Calculated properties

decomposition of adsorbed cyclo[C(CH$_2$CH$_3$)(SiH$_3$)CHCHCHCH] to surface-bound ethylcyclopentadienyl and SiH$_3$ on the silicon-terminated (011) face of IrSi (lattice constants b < a < c) by rev-vdW-DF2 (remark: not checked against measurements) => reaction energy with each species adsorbed separately -1.09 eV
reaction Ru(C6H6)(tmm)(g) + H2(g) → Ru(s) + C6H6(g) + 2 C2H4(g), tmm: trimethylenemethane by optB88-vdW//rev-vdW-DF2 (remark: this method missed its lab check, putting depositions too far uphill) => reaction energy without zero-point or thermal corrections -1.30 eV, free energy change of the reaction at 200 °C, 1 bar of each gas -2.15 eV, free energy change of the reaction at 300 °C, 1 bar of each gas -2.34 eV, free energy change of the reaction at 400 °C, 1 bar of each gas -2.53 eV
beta-Si$_3$N$_4$, N monovacancy next to a H interstitial, charge +1, spin 1/2, on the N site with 3 Si at a mean 1.73 Å, about Cs symmetry, nucleus: N with 3 Si at 1.69 to 1.74 Å, 3.16 Å from the atom with the most spin by r2SCAN on HSE06 geometries (remark: this charge is never the stable one) => e²Qq/h (¹⁴N) -2.00 MHz, net unpaired spin inside the atomic Voronoi polyhedron 0.081 electrons
gaseous BF2(NH2)⁺, doublet, cation of: aminodifluoroborane by ωB97X-D3(BJ) => Hirshfeld charge on B 0.51 e, per-atom F Hirshfeld charge -0.06 e, Hirshfeld charge on the NH2 ligand 0.61 e, net Hirshfeld spin population at the B site 0.05, unpaired spin population on each fluorine from Hirshfeld analysis 0.02, Hirshfeld N$_α$ − N$_β$ for the amido ligand 0.91
aqueous-phase silicon–nitrogen bond hydrolysis assisted by H$_3$PO$_4$ in silicon nitride modeled as the Si(NH$_2$)F$_2$-NH$_2$ cluster, plus 3 explicit H2O, etchant conc. 1 M, proceeding associatively by PBE0-D3(BJ)/SMD//B3LYP-D4 (remark: this method missed its lab check; the change with temperature is unreliable; ωB97M-V's Si-N barriers are far below those from measured etch rates) => log10 k (Eyring, per bond, k in s⁻¹, 80 °C, 1 M etchant) 3.0, log10 k (Eyring, per bond, k in s⁻¹, 160 °C, 1 M etchant) 5.1
gas-phase EI fragmentation pathway AsO$_2$Cl + e⁻ → AsOCl + O⁺ + 2e⁻ by r2SCAN-D4//ωB97X-D3(BJ) (remark: not checked against measurements) => minimum energy thermochemically required for the reaction at 0 K 16.64 eV
amorphous In-Ga-Zn-O (In:Ga:Zn = 1:1:4), O atom (bonded to 1 Ga and 3 Zn at 1.85 to 2.05 Å), pristine, quenched model 1 by LAK on r2SCAN geometries (remark: such values missed their lab check; a learned potential made the glass) => ¹⁷O quadrupolar coupling constant C_Q -2.27 MHz
polar orthorhombic (Pca21) HfO2 with Lu on 12.5% of the cation sites and compensating vacancies on 3.12% of the O sites, stress-free, one quasi-random Hf28Lu4O62 cell, single domain, axis 1 the long one and 3 along the polarization as counted from fluorite by hybrid DFT (HSE06) (remark: not checked against measurements) => piezoelectric charge coefficient (d33) -0.5 pm/V, piezoelectric charge coefficient (d31) 0.5 pm/V, piezoelectric charge coefficient (d32) -2.4 pm/V, piezoelectric charge coefficient (d15) 2.2 pm/V, piezoelectric charge coefficient (d24) 7.4 pm/V, effective d33,f of a film clamped by its substrate, along c -1.14 pm/V
an isolated pair of neutral Sr atoms, lowest electronic state found, head-on collision, by centre-of-mass energy by scalar-relativistic PBE0 (remark: not checked against measurements) => turning-point distance for a collision energy of 1000 eV 0.636 Å, turning-point distance for a collision energy of 3000 eV 0.4552 Å
isolated neutral Sb–Ta diatomic system, pair energy minus the sum of the isolated-atom energies, lowest state found by scalar-relativistic LDA (remark: not checked against measurements) => interaction energy at a separation of 0.9 Å 443.1 eV, interaction energy at a separation of 1 Å 280.7 eV
hydroxylated h-La$_2$O$_3$(0001) with 10.0 OH nm⁻², C atom (in C4H12HfN2; bonded to 3 H and N; one of 4 alike) of the adsorbed product of the step O-H* + O-Hf(NMe2)3* → (O)2Hf(NMe2)2* + HNMe2 (earlier: Hf(NMe2)4 binds at O-H and loses NMe2 as HNMe2), adsorbate coverage of 0.83 per nm² by r2SCAN ΔSCF on r2SCAN+rVV10 geometries (remark: not checked against measurements; one of several forms of this termination; the surface is metastable, as it has a lower form; the product may have lower forms; a little less sure, as it converged slowly) => C 1s core-level shift with respect to C bound to 3 H and N in gas-phase Hf(NMe2)4 -1.66 eV, C 1s BE shift, final-state part (ref. C bonded to 3 H and N in TDMAH gas) -0.73 eV
thermal ALD of Mo3Si on Si-terminated Mo3Si(110) from MoH2Cp2, then SiCl4, then H2, doses: 10 Pa for 2 s then 100 Pa for 10 s then 100 Pa for 10 s, with 5 s purges by a mean-field microkinetic model on RPBE//rev-vdW-DF2 (worse than guessing on published processes) (remark: this model missed its lab check; growth from the precursor alone may be false; the model has no sink for the precursor's carbon, so any that stays limits growth; no growth of Mo3Si; that may be false, as this functional puts deposition too far uphill) => net areal density of Mo atoms added per cycle at 100 °C 0.00 atoms/nm², net areal density of Si atoms added per cycle at 100 °C 0.00 atoms/nm², net areal density of Mo atoms added per cycle at 200 °C 0.00 atoms/nm², net areal density of Si atoms added per cycle at 200 °C 0.00 atoms/nm²
monoclinic HfO$_2$(-111) hydroxylated to 2.3 bridged and 2.3 terminal OH groups/nm², C atom (bonded to 2 H, N and C) of intact adsorbed BuNH2, adsorbate coverage of 0.76 per nm² by r2SCAN on r2SCAN+rVV10 geometries => ground-state partial charge on C from Bader analysis 0.31 e, Q$_{Bader}$ of C (final state, incl. core-hole charge) -0.74 e, increase in the adsorbate's Bader electron population with the core hole (an overestimate of the charge transfer) 0.13
amorphous In-Ga-Zn oxide (In:Ga:Zn = 1:3:2), Ga atom (bonded to 4 O; 3.89 Å from the defect) at an O vacancy holding one H (charge +1; as H on metal; the missing O was bonded to 3 Ga; nearest metals Ga at 1.7 Å, Ga at 2.0 Å, Ga at 2.2 Å, Ga at 3.5 Å and Ga at 3.5 Å) by DFT (r2SCAN) (remark: such values missed their lab check; a learned potential made the glass) => ⁷¹Ga quadrupole coupling constant (C_Q) 32.8 MHz, EFG asymmetry parameter η 0.14
*CH$_3$I → *CH$_3$ + *I over W(110) by rev-vdW-DF2 (remark: not checked against measurements) => reaction energy with each species adsorbed separately -2.19 eV
ordered Hf$_{0.5}$Zr$_{0.5}$O$_2$ (No. 7), F at the O position next to Mg at the Hf position, polar orthorhombic phase, Hf and Zr in alternate (001) planes, charge -1, on the O site with 2 Hf at 2.04 to 2.13 Å and 1 Zr at 2.17 Å, atom: Hf with 6 O at 2.02 to 2.23 Å and 1 F at 2.25 Å, 2.3 Å from the defect by PBEsol ΔSCF on r2SCAN geometries (remark: such values missed their lab check, which had only other elements; the frozen core may make Hf's shifts 10 to 20% too large) => Hf 4f core-level shift relative to the perfect crystal 0.07 eV
the gas-phase dissociation AlH(NHMe) → Al(NHMe) + H by CCSD(T)//ωB97X-D3(BJ) (remark: not checked against measurements) => ΔE$_{diss}$(0 K) 1.77 eV
TaN (P-6m2), randomly placed Al atoms on Ta sites, 11.8 per 100 lattice sites, or 24% of the Ta sites by r2SCAN on PBEsol geometries => approximate percentage of the projected density of states at E$_F$ on Ta atoms 84 %, approximate percentage of the projected density of states at E$_F$ on N atoms 13 %, approximate percentage of the projected density of states at E$_F$ on Al atoms 2 %
OH/H$_2$O-terminated AlN(0001) (3:1, one adsorbate on each top Al atom), surface O atom (bonded to 2 H and Al; donating an H bond to Cl, donating an H bond to O; level with the adsorbate-free surface's top heavy atom) beside reacted HfCl4 (split into Cl3Hf (on O) and Cl (with no bond to the surface)), adsorbate coverage of 1.00 per nm² by r2SCAN on r2SCAN+rVV10 geometries (remark: the slab has an unscreened polarization field; the surface is metastable, as it has a lower form; other products may be lower) => ground-state partial charge on O from Bader analysis -1.44 e, Q$_{Bader}$ of O (final state, incl. core-hole charge) -0.88 e
Ni in place of one Al atom 2.1 Å below the Al/Ni-terminated NiAl(110) surface by r2SCAN+rVV10 on rescaled rev-vdW-DF2 geometries (remark: the same calculation in rev-vdW-DF2 missed its lab check on pure metals) => E$_f$(Ni_Al) referenced to solid Al and FM bulk Ni 1.35 eV, E$_{seg}$ (vs. equivalent site 4.2 Å deep, negative when this site is preferred) 0.08 eV
Si(110), with one H on each top Si atom, etch step (*Si)(*SiH)2SiH + HF(g) + H2O(g) → (*Si)(*SiH)SiHF + *SiH2 + H2O(g) (HF breaking the Si-Si chain bond, with H2O as the proton's relay), 1.25 nm² cell by r2SCAN+rVV10 (remark: this method missed its lab check on barriers; a lower path may exist) => intrinsic activation barrier (referenced to the adsorbed reactants) 1.96 eV, relative TS energy (separated reactants = 0) 1.24 eV, backward barrier from the surface-bound products 1.65 eV
the reaction CH3NC(CH3)(O)NCH3* → CH3NC(CH3)(O)NCH2* + H* on Co(0001) by r2SCAN+rVV10//rev-vdW-DF2 (remark: the same calculation in rev-vdW-DF2 missed its lab check) => forward barrier E$_a$,fwd, referenced to the adsorbed reactant 0.04 eV
bare, unpassivated (110) RuAl, surface Ru atom (bonded to 6 Al and 4 Ru, and to O of the adsorbate; 0.1 Å above the adsorbate-free surface's top heavy atom) beside intact adsorbed H2O2, adsorbate coverage of 1.00 per nm² by PBEsol ΔSCF on r2SCAN+rVV10 geometries (remark: its lab check passed, but had no case like this; at best metastable, as a reacted form is lower) => ΔBE(Ru 3d5/2) vs. the substrate peak 0.18 eV
4H-SiC (P63mc), Ba on Si's site, 4H polytype, quasi-cubic (k) Si site, charge -2, no free-carrier scattering, 1e20 defects/cm³, averaged over directions by PBEsol (partly with r2SCAN force constants) + T-matrix and Boltzmann transport (remark: the same calculation in r2SCAN missed its lab check on dopants that give free carriers; the defect's scattering is probably a little low; from a small supercell, whose images affect the defect strongly) => LTC at 300 K with the defect modelled solely by changes in interatomic force constants 165 W/m-K